DFT results

crystal & symmetry & method & remark & result \\
\hline
fingerite (V$_6$Cu$_{11}$O$_{26}$) & - & r2SCAN & - & hole mass (at 7° from c) 15 m_e; hole mass (at 34° from the normal to the bc plane) 23 m_e; hole mass (at 35° from b) 40 m_e \\
HgCaSrAs$_2$ & Cmc2$_1$ & r²SCAN+SOC & - & valence spin splitting 0.00 meV; valence spin splitting coefficient α 0.18 eV Å; conduction spin splitting 0.00 meV; conduction spin splitting coefficient α 0.23 eV Å \\
Al$_4$Au$_2$YSi & P4/nmm & r2SCAN & - & absorption of a small sphere in water (400 to 700 nm) 12 μm²/μm³; absorption of a small sphere in water (700 to 1350 nm) 6.0 μm²/μm³ \\
ordered FrGa$_{0.5}$Al$_{0.5}$Se$_2$ & C2 & r²SCAN+rVV10 & - & quadrupole coupling size (Al) 0.925 MHz; highest NQR line (Al) 0.275 MHz \\
V4MoFe & P4/mmm & r2SCAN & - & resistivity times mean free path along worst axis 26.9 ×10⁻¹⁶ Ω m² \\
Fe$_6$Nb$_2$B & I4/mmm & r2SCAN & - & net moment 0.0 μB per atom \\
In$_2$Rh$_3$La & P6/mmm & r2SCAN & - & bulk modulus 124 GPa \\
Ga$_3$RuSc$_2$ & P6$_3$/mmc & r2SCAN & - & states at the Fermi level per eV per atom of its element (Sc 3d) 0.94; states at the Fermi level per eV per atom of its element (Ru 4d) 0.58; states at the Fermi level per eV per atom of its element (Ga 4s) 0.029; states at the Fermi level per eV per atom of its element (Ga 4p) 0.26 \\
Nb$_3$SI$_4$Cl$_3$ & P3m1 & r²SCAN+rVV10 & - & mean Bader charge (Nb) 1.51 e; mean Bader charge (S) -0.88 e; mean Bader charge (I) -0.46 e; mean Bader charge (Cl) -0.60 e \\
MnHfSi & Pnma & r2SCAN & metallic, and in good metals electrons carry most of the heat & bulk over shear modulus 1.31; longitudinal sound speed 5.47 km/s; transverse sound speed 3.37 km/s; mean sound speed 3.71 km/s; Debye temperature 442 K; minimum lattice thermal conductivity 1.1 W/(m K) \\
GaIr$_2$Y$_6$ & Immm & r2SCAN & - & mean Bader basin volume (Y) 20.7 Å³; mean Bader basin volume (Ir) 33.3 Å³; mean Bader basin volume (Ga) 39.5 Å³ \\
CePbF$_6$ & P2/c & r2SCAN & - & mean Bader charge (Pb) 1.68 e; mean Bader charge (Ce) 2.68 e; mean Bader charge (F) -0.73 e \\